crystal; symmetry; case; observed; theory; remark; result
cadmium thioindate (CdIn2S4); I-4, no. 82; -; CdIn2S4 (Fd-3m): hole mass = 0.3 m_e; r2SCAN meta-GGA; -; mh* (harmonic average over directions) 0.503 mₑ
SnSi5C6; R3, no. 146; Ga replacing Sn (Ga_Sn), 1-in-4 replacement; -; DFT (PBEsol); -; "unit-cell parameter a 5.444 Å; unit-cell parameter c 15.48 Å; average bond length at the dopant site (4 nearest neighbors) 2.017 Å; volume change per atom -1.100 %"
Ga2CO; P3m1; (11-20) surface, 5.0 Å film; -; PW91; doubtful; E_vac − EF 4.85 eV
CoFe; P-6m2, no. 187; (11-20) facet, 6.1 Å thick layer; -; DFT (PBEsol); doubtful; E_vac − EF 4.55 eV
Zr2PbMgS6; Pm, no. 6; Ta replacing Zr (Ta_Zr), 1-in-6 replacement; -; PET-OMat-S (machine-learned potential); -; ΔE_sub 1.88 eV
boron monophosphide (BP); -; thin film exposing the (110) face, ca. 8 Å thick, outermost phosphorus exchanged for nitrogen; -; PBE+D3; -; EA 4.53 eV
MgZn3O4; P-43m; Cu substituting for Zn, 1 in 12; -; BLYP+D3; -; "total spin moment per cell 1 Bohr magnetons; highest spin moment of any atom 0.550 Bohr magnetons"
β-trisilicon tetranitride; -; -; Si3N4 (amorphous): band gap = 5.0 eV (298 K); HSE06@PBE; -; theoretical band-gap energy 5.71 eV
Hf3S2Se2Te2; -; neutral S vacancy (V_S) in a sheet, calculated in a cell of 27 atoms; -; DFT (PBE); -; DOS within ~0.4 eV of EF 0.319 states/eV per atom
t-hafnium(IV) oxide; -; (100) facet, 8.9 Å thick layer; -; optB88-vdW; doubtful: it includes the strain energy of another functional's geometry; surface formation energy 1.90 J m⁻²
ReBaO3; Pm-3m, no. 221; Bi replacing Re (Bi_Re), 25% Bi substitution; -; LAK; doubtful; DOS within ~0.4 eV of EF 0.472 states/eV per atom
wurtzite cadmium monosulfide; -; (10-10) facet, 7.2 Å thick layer; CdS (P63mc): ionisation energy = 7.21 eV; DFT (PBE); -; E_vac − E_VBM 5.89 eV
Cs2SnPbF6; P4/mmm; -; -; SevenNet-0 (machine-learned potential); -; formation energy referenced to the Pm-3m phases of CsPbF3 and CsSnF3 -1.691 meV/atom
W2SSe3; Pmc21, no. 26; 2D sheet, 2-layer; -; PBE+D3(BJ); doubtful; EA 4.05 eV
CdAu2Ca; -; thin film exposing the (110) face, ca. 7 Å thick, outermost calcium exchanged for silver; -; r2SCAN meta-GGA; doubtful; E_vac − EF 4.39 eV
Cd2MgSTe2; Imm2, no. 44; Al replacing Cd (Al_Cd) (next to 2 S and 2 Te), doped with 10% aluminum and biaxially strained by +2% in the (100) plane (tetragonal {100}); -; DFT (PBEsol); -; "theoretical widest band gap in the vicinity of the Fermi level 0.497 eV; theoretical energy separation between the highest filled and lowest empty states 0.000 eV"
SiGe; P-6m2, no. 187; (0001) facet, 12.9-Å-thick slab passivated with hydrogen; -; DFT (PBE); doubtful: it includes the strain energy of another functional's geometry; surface energy referenced to the bulk and molecular H2 0.265 J m⁻²
InGa2P3; Imm2; (100) surface, 7.9 Å film; -; DFT-LDA; -; EA 4.22 eV
GdBi2O4I; P4/mmm; La substituting for Gd, 1 in 4; -; PET-OMat-S (machine-learned potential); -; ΔE_sub 0.04 eV
rock-salt calcium monoselenide; Fm-3m, no. 225; neutral Li interstitial (Li_i), calculated in a cell of 32 atoms; -; PBEsol+D3(BJ); doubtful; "total spin moment per cell 0.297 Bohr magnetons; highest spin moment of any atom 0.006 Bohr magnetons"
ZnHg4S5; R3m, no. 160; (11-20) facet, 8.3 Å thick layer; -; HSE06+D4; -; theoretical minimum direct band gap 1.730 eV
Al3AsSb2; Cm, no. 8; neutral Sb vacancy (V_Sb), 30-atom cell, chemical potentials of the pure elements; -; DFT (PBEsol); doubtful; formation energy 3.21 eV
Nb2AsP; Imm2, no. 44; (100) facet, 10.0 Å thick layer; -; optB88-vdW; doubtful: it includes the strain energy of another functional's geometry; surface formation energy 2.51 J m⁻²
platinum (Pt); Fm-3m, no. 225; (110) facet, 7.0 Å thick layer; work function = 5.84 eV (single crystal, (110) face, field emission); DFT (PBE); -; E_vac − EF 5.07 eV
Cu2Nb; Fd-3m, no. 227; Ni replacing Cu (Ni_Cu), 1-in-16 replacement; -; DFT (PBEsol); -; "unit-cell parameter a 6.830 Å; average bond length at the dopant site (6 nearest neighbors) 2.422 Å; volume change per atom -0.375 %"
CaSrH4; P4/mmm, no. 123; -; -; DFT (PBEsol); -; "unit-cell parameter a 3.943 Å; unit-cell parameter c 5.604 Å"
kotulskite (PdTe); P63/mmc; -; -; r2SCAN meta-GGA; -; DOS within ~0.4 eV of EF 0.494 states/eV per atom
MoSeTe; P63mc, no. 186; -; -; GLLB-SC; -; theoretical minimum direct band gap 1.538 eV
NiRuSi2; P4/mmm, no. 123; (110) facet, 8.2 Å thick layer; -; PET-OMat-S (machine-learned potential); -; surface formation energy 0.91 J m⁻²
WIn5AlO12; P1, no. 1; -; -; MACE-MPA-0 (machine-learned potential); -; B0 156 GPa
TiZr3N2; Amm2, no. 38; neutral Zr vacancy (V_Zr) (site 1 of 2), calculated in a cell of 24 atoms; -; DFT (PBE); -; "average outward movement of the atoms coordinating the defect site 0.085 Å; largest host-atom relaxation distance 0.143 Å"
SiO2; Cc; (010) surface, 13.2 Å film; SiO2 (phase not stated): mean surface energy = 0.287 J/m²; SevenNet-0 (machine-learned potential); -; surface formation energy 1.69 J m⁻²